[r2SCAN meta-GGA] PbZrO4 (Pnc2): E_form = -2.3 eV per atom
[r2SCAN meta-GGA] Sr₁₂Co₁₀O₂₇ (P1): E_form = -2.2 eV per atom
[r2SCAN meta-GGA] Y₂Ni₂Ag (Cmmm): E_form = -0.4 eV per atom
[r2SCAN+rVV10] Pd₂Sb₃Te (P-3m1): E_form = -0.3 eV per atom
[HSE06 hybrid DFT] CaB₂C₆ (P6/mmm): E_form = -0.2 eV per atom
[r2SCAN meta-GGA] CaGe(PO₄)₂ (C2/c): E_form = -2.5 eV per atom
[r2SCAN+rVV10] Ag₂Se (silver selenide) (P2₁2₁2₁), no spin: E_form = -0.1 eV per atom [experimental value: Ag2Se (P212121): formation enthalpy -38 kJ/mol (298 K)]
[r2SCAN meta-GGA] GeS₂ (germanium disulfide) (I-42d): E_form = -0.4 eV per atom [experimental value: GeS2 (phase not stated): formation enthalpy -125.4 kJ/mol (298 K)]
[r2SCAN+rVV10] HgS (mercury sulfide) (P6₃mc): E_form = -0.2 eV per atom [experimental value: HgS (P3121): formation enthalpy -0.3014 eV/atom (298 K, red form)]
[r2SCAN+rVV10] PbCd₂Cl₆ (P-31m): E_form = -1.4 eV per atom
[r2SCAN meta-GGA] Y₁₆Hf₄N₂₀Cl (P1), no spin: E_form = -1.9 eV per atom
[r2SCAN meta-GGA] Ca12Pd6ZnIn48 (Cmmm), no spin: E_form = -0.4 eV per atom
[r2SCAN meta-GGA] HoGa₂ (holmium digallide) (P6/mmm): E_form = -0.7 eV per atom
[r2SCAN meta-GGA] Cs₂Pd₃Se₄ (Fmmm): E_form = -0.9 eV per atom
[HSE06 hybrid DFT] CuZn₂GaSe₄ (I-4): E_form = -0.7 eV per atom
[r2SCAN meta-GGA] Mn3Co (Cmcm): E_form = -0.1 eV per atom
[r2SCAN+rVV10] Ag(C₄H₆N₂S)(NO₃) (P2₁/c): E_form = -0.2 eV per atom
[r2SCANh] Mg₈Cd₃SnS₁₂ (P1): E_form = -1.3 eV per atom
[r2SCAN meta-GGA] xifengite (Fe₅Si₃): E_form = -0.2 eV per atom [experimental value: formation enthalpy -245 kJ/mol (298 K)]
[r2SCAN meta-GGA] Sc₃Mg₃In₂ (Pm): E_form = -0.3 eV per atom
[r2SCAN meta-GGA] Mg₃₁ReC₄₈ (Cm): E_form = 0.2 eV per atom
[r2SCAN meta-GGA] YZr₃N₄ (R-3m): E_form = -1.9 eV per atom
[r2SCAN meta-GGA] TiAuAl2 (P4/mmm): E_form = -0.4 eV per atom
[r2SCAN+rVV10] AgBi₇Ge₈Te₂₀ (P1): E_form = -0.1 eV per atom